{"formula": "α-cristobalite SiO2", "sg": "P41212", "case": "(001) surface, 7.0 Å film", "xc": "LDA", "remark": "doubtful: it includes the strain energy of another functional's geometry", "γ_surf [J/m2]": 2.22, "experiment": "SiO2 (amorphous): mean surface energy 0.27 J/m² (surface enthalpy)"}
{"formula": "wurtzite GaP(11-20) surface", "case": "slab thickness = 5.8 Å", "xc": "PBEsol+D3(BJ)", "remark": "doubtful: it includes the strain energy of another functional's geometry", "γ_surf [J/m2]": 1.12, "experiment": "GaP (F-43m): surface energy 1.5 J/m² (single crystal, (110) face, indentation bend fracture)"}
{"formula": "PtTiSi2(1 0 0) surface", "sg": "Pmn2_1, #31", "case": "slab thickness = 8.0 Å", "xc": "LDA", "remark": "doubtful: it includes the strain energy of another functional's geometry", "γ_surf [J/m2]": 1.42}
{"formula": "Pd3Ti2(0 0 1) surface", "sg": "Cmcm, #63", "case": "slab thickness = 6.8 Å", "xc": "PBEsol", "γ_surf [J/m2]": 1.75}
{"formula": "cuprite-type Ag2O(1 1 1) surface", "case": "slab thickness = 5.4 Å", "xc": "MACE-MPA-0 (machine-learned potential)", "γ_surf [J/m2]": 0.50}
{"formula": "WGeSi", "sg": "Cmmm", "case": "(010) surface, 4.0 Å film", "xc": "r²SCAN", "remark": "doubtful: it includes the strain energy of another functional's geometry", "γ_surf [J/m2]": 1.97}
{"formula": "rock-salt TlBr(1 1 0) surface", "sg": "Fm-3m, #225", "case": "slab thickness = 4.6 Å", "xc": "PW91", "remark": "doubtful: it includes the strain energy of another functional's geometry", "γ_surf [J/m2]": 0.08}
{"formula": "Pd(0 0 1) surface", "case": "slab thickness = 5.9 Å", "xc": "rVV10", "remark": "doubtful: it includes the strain energy of another functional's geometry", "γ_surf [J/m2]": 1.80, "experiment": "Pd (fcc, Fm-3m): mean surface energy 2.1 J/m²"}
{"formula": "RuTe2(0 0 1) surface", "sg": "Pa-3, #205", "case": "slab thickness = 9.7 Å", "xc": "PET-OMAD-S (machine-learned potential)", "γ_surf [J/m2]": 0.97}
{"formula": "SnPbTe2(11-20) surface", "sg": "R-3m, #166", "case": "slab thickness = 4.5 Å", "xc": "WC", "remark": "doubtful: it includes the strain energy of another functional's geometry", "γ_surf [J/m2]": 0.26}
{"formula": "Cd2PCl(11-20) surface", "sg": "P3m1, #156", "case": "slab thickness = 4.3 Å", "xc": "PBE+D3(BJ)", "remark": "doubtful: it includes the strain energy of another functional's geometry", "γ_surf [J/m2]": 0.29}
{"formula": "Zr2Si(1 0 1) surface", "sg": "I4/mcm, #140", "case": "slab thickness = 10.3 Å", "xc": "SevenNet-l3i5 (machine-learned potential)", "γ_surf [J/m2]": 1.72}
{"formula": "SnZnSb2(1 1 0) surface", "sg": "I-42d, #122", "case": "slab thickness = 6.6 Å", "xc": "LDA", "γ_surf [J/m2]": 0.63}
{"formula": "GeSi2N4(0 1 0) surface", "sg": "P2_1/m, #11", "case": "slab thickness = 7.4 Å", "xc": "PBE", "remark": "doubtful: it includes the strain energy of another functional's geometry", "γ_surf [J/m2]": 2.40}
{"formula": "sinoite (Si2N2O)", "case": "(1 1 0) surface plane, slab thickness = 9.4 Å", "xc": "MACE-MPA-0 (machine-learned potential)", "γ_surf [J/m2]": 1.80}
{"formula": "GeSc2Te4(1 0 0) surface", "sg": "I-4m2, #119", "case": "slab thickness = 5.9 Å", "xc": "MACE-MPA-0 (machine-learned potential)", "γ_surf [J/m2]": 0.13}
{"formula": "ScNbC2", "sg": "R-3m", "case": "(11-20) surface, 4.8 Å film", "xc": "PET-OMAD-S (machine-learned potential)", "γ_surf [J/m2]": 3.35}
{"formula": "NiTiGeSi(1 0 0) surface", "sg": "Pmn2_1, #31", "case": "slab thickness = 3.8 Å", "xc": "MACE-MPA-0 (machine-learned potential)", "γ_surf [J/m2]": 1.19}
{"formula": "MoRu3", "sg": "P63/mmc", "case": "(0001) surface, 6.4 Å film", "xc": "LDA", "γ_surf [J/m2]": 3.04}
{"formula": "ReAgO4(0 0 1) surface", "sg": "I4_1/a, #88", "case": "slab thickness = 8.7 Å", "xc": "BLYP", "remark": "doubtful: it includes the strain energy of another functional's geometry", "γ_surf [J/m2]": 0.07}
{"formula": "delafossite CuYO2(11-20) surface", "sg": "R-3m, #166", "case": "slab thickness = 3.5 Å", "xc": "PBE+U", "remark": "doubtful: it includes the strain energy of another functional's geometry", "γ_surf [J/m2]": 0.77}
{"formula": "GaCuPCl(11-20) surface", "sg": "R3m, #160", "case": "slab thickness = 3.9 Å", "xc": "SevenNet-l3i5+D3(BJ) (machine-learned potential)", "γ_surf [J/m2]": 0.56}
{"formula": "delta′-Ti2N(0 0 1) surface", "sg": "I4_1/amd, #141", "case": "slab thickness = 11.0 Å", "xc": "SevenNet-0 (machine-learned potential)", "γ_surf [J/m2]": 1.93}
{"formula": "TaCu", "sg": "R-3m", "case": "(10-10) surface, 4.0 Å film", "xc": "PBE", "remark": "doubtful: it includes the strain energy of another functional's geometry", "γ_surf [J/m2]": 2.00}